DFT results

When tin platinum telluride (SnPt3Te8) (C2/m, No. 12) is calculated with LDA (remark: doubtful: it includes the strain energy of another functional's geometry), the relative energy E_rel (reference: P-3m1 ordering) is 11.56 meV/atom. When intermetallic MnFe (P6mm, No. 183) is calculated with PBEsol (remark: doubtful: the cells may be in different spin or electronic states, so their differences needn't come from the stated change), the relative energy E_rel (reference: P-3m1 ordering) is 20.98 meV/atom. When intermetallic Ni2AuCuSn4 (P-31m, No. 162) is calculated with LDA (remark: doubtful: it includes the strain energy of another functional's geometry), the relative energy E_rel (reference: P-3m1 ordering) is 8.924 meV/atom. When intermetallic Y2Pt4PbGa (P312, No. 149) is calculated with BEEF-vdW (remark: doubtful: it includes the strain energy of another functional's geometry), the relative energy E_rel (reference: P-3m1 ordering) is -16.55 meV/atom. When ZrSi3S8 (C2/m) is calculated with rVV10, the relative energy E_rel (reference: P-3m1 ordering) is 1.107 meV/atom. When ordered Hf0.25Zr0.75P (P3m1, No. 156) is calculated with vdW-DF (remark: doubtful: it includes the strain energy of another functional's geometry), the relative energy E_rel (reference: P-3m1 ordering) is -1.283 meV/atom. When ZrTaCSn (P3m1) (P3m1 order with 17% unlike pairs) is calculated with r2SCAN (remark: doubtful), the relative energy E_rel (reference: P-3m1 ordering) is 7.364 meV/atom. When intermetallic Pd2AuCuSn4 (P312, No. 149) is calculated with HSE06 (remark: doubtful: it includes the strain energy of another functional's geometry), the relative energy E_rel (reference: P-3m1 ordering) is 9.365 meV/atom. We ran M06-SX on lithium scandium telluride (LiScTe2) (Imm2, No. 44) (remark: doubtful: it includes the strain energy of another functional's geometry) and found that its relative energy E_rel (reference: P-3m1 ordering) is 46.34 meV/atom. We ran PET-OMAD-S (machine-learned potential) on ordered RuSi0.5Ge0.5 (Fm-3m, No. 225) and found that its relative energy E_rel (reference: P-3m1 ordering) is 11.13 meV/atom. When Zr3TaC2 (C2/m) is calculated with r2SCAN+rVV10 (remark: doubtful: it includes the strain energy of another functional's geometry), the relative energy E_rel (reference: P-3m1 ordering) is -13.02 meV/atom.